We ran DFT-LDA on substitutional Mn on the Al site at the Σ5(210)[001] symmetric tilt grain boundary of CsCl-type RuAl (solute coverage 0.84 atoms/nm²) and found that its Mn solute magnetic moment is 2.43 μB.